According to one-shot HSE06 on r2SCAN+rVV10 orbitals and geometries, a freestanding (111)-oriented HfO$_{2}$ thin film 5 cation layers thick, cut from the ferroelectric orthorhombic Pca2_1 phase (polar axis c, with 1 × (O added as a peroxide) on each face per 45 Å² cell) (remark: not checked against measurements; includes the effect of the field from its faces' net charge) has a slab energy in excess of the bulk crystal and free O$_{2}$ at 0 K, divided by the total area of both surfaces of 1.473 J/m², an energy with respect to the bulk monoclinic (P21/c) phase and isolated O$_{2}$ at 0 K of 484.9 meV per cation and an adsorption energy per O atom as peroxide, relative to the bare film and O$_{2}$ (negative if favorable) of 0.327 eV. At the r2SCAN level, the MnP-type RhSi 41° (1 $\bar{1}$ 3)/($\bar{2}$ $\bar{3}$ 4) asymmetric GB shows an excess volume divided by interface area, δV of 0.23 Å, a shortest Si–Si interatomic distance of 2.48 Å, a nearest-neighbor Si-Rh distance (shortest) of 2.28 Å and a shortest Rh–Rh interatomic distance of 2.68 Å. At the RPBE on r2SCAN geometries level, Y diffusing by the vacancy mechanism in NiSi (nickel monosilicide) (Pnma, no. 62) (on Ni's site, paired with a vacancy of Ni, axes b < a < c) (remark: not checked against measurements; the host rearranges differently round the pair and the lone vacancy) shows an E$_{b}$(solute–vacancy), with E$_{b}$ > 0 for attraction of 1.59 eV. According to HISS, O vacancy near the amorphous ZrO$_{2}$/amorphous SiO$_{2}$ interface (0.3 Å into the amorphous ZrO2 from interface 1, at a site bonded to 1 Si + 1 Zr) (remark: one site in one model; a metastable level in HSE06; the same calculation in HSE06 missed its lab check) has a +1/0 trap level above the valence band edge of amorphous ZrO$_{2}$ of 3.05 eV.